First-principles data

Q: What does DFT (r2SCAN) give for an O atom (bonded to 2 In and 1 Ga; 2.93 Å from the defect) at an O vacancy holding one H (charge -1; as H on metal; the missing O was bonded to 2 Ga and 1 Zn; nearest metals Ga at 1.4 Å, Ga at 1.4 Å, Zn at 1.9 Å, Ga at 3.8 Å and In at 3.8 Å) in amorphous InGaZnO4 of low density (5.24 g/cm³) (remark: not checked against measurements; a learned potential made the glass; metals trap two of the electrons, and in HSE06 such forms are almost never as stable as charge +1; without the cell's charged background, about 0.2 eV higher per unit of positive charge; with the core hole its sign may differ)?
A: The O 1s XPS binding energy shift (initial-state approximation) referenced to the mean of all O sites in the defect-free film is -0.30 eV and the defect-induced initial-state shift in the O 1s binding energy of the same atom is -0.12 eV.